Calculated properties

Q: What does r2SCAN meta-GGA give for tetragonal H$_{4}$PtRb$_{2}$ [P4$_{2}$/mnm]?
A: The electron mass (in the ab plane) is 0.88 m_e and the electron mass (along c) is 1.2 m_e.

Task: estimate the r2SCAN+rVV10 result for rhombohedral CrS$_{4}$Se$_{2}$W$_{2}$ [R3m].
Answer: electron mass (in the ab plane) 1.1 m_e

Q: What does r2SCAN+U give for triclinic CrMgO$_{8}$P$_{2}$Sr [P$\bar{1}$]?
A: The electron mass (at 18° from [110]) is 11 m_e and the electron mass (at 15° from the normal to the ab plane) is 30 m_e.

Q: What does r2SCAN meta-GGA give for trigonal Co$_{2}$H$_{12}$Ra$_{3}$ [P$\bar{3}$m1]?
A: The electron mass (in the ab plane) is 1.8 m_e and the electron mass (along c) is 1.1 m_e.

Q: What does r2SCAN meta-GGA give for hexagonal chlorapatite Ca$_{5}$ClO$_{12}$P$_{3}$?
A: The electron mass (in the ab plane) is 0.59 m_e and the electron mass (along c) is 0.48 m_e.

Task: estimate the r2SCAN+rVV10 result for monoclinic GeS$_{4}$Tl$_{2}$U [P2/m].
Answer: electron mass (along b) 1.6 m_e, electron mass (at 9° from the normal to the ab plane) 2.0 m_e and electron mass (at 9° from a) 8.5 m_e

Task: estimate the r2SCAN meta-GGA result for trigonal CsCuF$_{6}$Sn [P312].
Answer: electron mass (in the ab plane) 0.66 m_e and electron mass (along c) 0.83 m_e

Q: What does r2SCAN+rVV10 give for rhombohedral Bi$_{4}$Se$_{3}$Te$_{3}$ [R3m]?
A: The electron mass (in the ab plane) is 0.16 m_e and the electron mass (along c) is 0.57 m_e.

Q: What does r2SCAN meta-GGA give for TmP5O14 [C2/c]?
A: The electron mass (at 3° from the normal to the bc plane) is 0.52 m_e, the electron mass (along b) is 0.53 m_e and the electron mass (at 3° from c) is 0.60 m_e.

Task: estimate the r2SCAN+rVV10 result for orthorhombic BaS$_{4}$Sn$_{2}$ [Pnma].
Answer: electron mass (along c) 0.53 m_e, electron mass (along b) 0.81 m_e and electron mass (along a) 2.4 m_e

Task: estimate the r2SCAN meta-GGA result for monoclinic ZnNpF$_{6}$·3H$_{2}$O [C2/c].
Answer: electron mass (at 2° from c) 34 m_e

Q: What does r2SCAN meta-GGA give for rhombohedral BaO$_{8}$Pd$_{4}$ [R$\bar{3}$m]?
A: The electron mass (in the ab plane) is 4.5 m_e and the electron mass (along c) is 25 m_e.

Task: estimate the r2SCAN meta-GGA result for monoclinic N$_{6}$Sr$_{5}$Ti$_{2}$ [C2/c].
Answer: electron mass (along b) 0.47 m_e, electron mass (along a) 0.65 m_e and electron mass (normal to the ab plane) 1.0 m_e

Q: What does r2SCAN+rVV10 give for C14H20BClFeOSn [P-1]?
A: The electron mass (along a) is 1.5 m_e and the electron mass (at 2° from the normal to the ac plane) is 15 m_e.

Q: What does r2SCAN+U+rVV10 give for monoclinic Ca$_{2}$Cl$_{8}$MnSn [P2/m]?
A: The electron mass (along b) is 0.65 m_e, the electron mass (at 4° from the normal to the ab plane) is 1.6 m_e and the electron mass (at 4° from a) is 17 m_e.

Q: What does r2SCAN+rVV10 give for orthorhombic BFS [Amm2]?
A: The electron mass (along a) is 0.27 m_e, the electron mass (along b) is 2.1 m_e and the electron mass (along c) is 3.1 m_e.